{"formula": "α-cristobalite SiO2(101) surface with 4.9 single silanol groups per nm²", "case": "band of the Hf-O stretch of OH bonded to Hf (mixed with the bend of OH bonded to Hf; the 2nd highest in wavenumber of 3 such; one mode per cell) at the reacting site after the step O-HfCl(OH)2* + H2O → O-Hf(OH)3* + HCl (earlier: HfCl4 binds at O-H and loses Cl as HCl, then H2O replaces the grafted group's Cl with OH, releasing HCl (twice)), lateral cell size 1.6 nm²", "xc": "DFT-PBEsol", "remark": "the product may have lower forms", "mean internuclear distance r of the bonds taking part in the stretch [Å]": 1.993}